DFT results

With PBEsol on r2SCAN geometries, we obtain for substitutional antimony on an tantalum site in a-TaN (unweighted average over sites) (remark: not checked against measurements; a learned potential made the glass; some hops don't start from their lowest state; only 2 sites gave a value; sites were chosen for an easy hop of the host's atom) an E_m (hop into adjacent Ta vacancy) of 0.31 eV. With r2SCAN, we obtain for substitutional gold on an tantalum site in a-Ta50Si20N30 (unweighted average over sites) (remark: not checked against measurements; a learned potential made the glass; only 1 site gave a value; sites were chosen for an easy hop of the host's atom) an E_m (hop into adjacent Ta vacancy) of 1.00 eV and a ΔQ relative to Ta self-diffusion (ΔE_m − E_b, vacancy mechanism, E_b > 0 for attraction) of -1.44 eV. Calculations on substitutional aluminum on an tantalum site in a-Ta4N (unweighted average over sites) with r2SCAN (remark: not checked against measurements; a learned potential made the glass; sites were chosen for an easy hop of the host's atom) yield an E_m (hop into adjacent Ta vacancy) of 0.45 eV. With RPBE on r2SCAN geometries, we obtain for Ag on Ta's site in amorphous Ru37Ta37N26 (mean over sites) (remark: not checked against measurements; a learned potential made the glass; only 2 sites gave a value; sites were chosen for an easy hop of the host's atom) an E_m (hop into adjacent Ta vacancy) of 0.25 eV. Calculations on substitutional zinc on an tantalum site in a-Ta2N (unweighted average over sites) with PBEsol on r2SCAN geometries (remark: not checked against measurements; a learned potential made the glass; some hops end in hardly any well; only 1 site gave a value; sites were chosen for an easy hop of the host's atom) yield an E_m (hop into adjacent Ta vacancy) of 0.37 eV and a ΔQ relative to Ta self-diffusion (ΔE_m − E_b, vacancy mechanism, E_b > 0 for attraction) of -0.57 eV. Calculations on substitutional lanthanum on an tantalum site in a-Ta4N5 (unweighted average over sites) with RPBE on r2SCAN geometries (remark: not checked against measurements; a learned potential made the glass; sites were chosen for an easy hop of the host's atom) yield an E_m (hop into adjacent Ta vacancy) of 1.06 eV. With r2SCAN, we obtain for substitutional tin on an tantalum site in a-Ta50Si20N30 (unweighted average over sites) (remark: not checked against measurements; a learned potential made the glass; some hops end in hardly any well; sites were chosen for an easy hop of the host's atom) an E_m (hop into adjacent Ta vacancy) of 0.67 eV and a ΔQ relative to Ta self-diffusion (ΔE_m − E_b, vacancy mechanism, E_b > 0 for attraction) of -1.68 eV. Calculations on substitutional tin on an tantalum site in a-Ta36Si14N50 (unweighted average over sites) with PBEsol on r2SCAN geometries (remark: not checked against measurements; a learned potential made the glass; some hops don't start from their lowest state; some hops end in hardly any well; the glass settled further at some sites; only 1 site gave a value; sites were chosen for an easy hop of the host's atom) yield an E_m (hop into adjacent Ta vacancy) of 0.41 eV and a ΔQ relative to Ta self-diffusion (ΔE_m − E_b, vacancy mechanism, E_b > 0 for attraction) of -1.59 eV.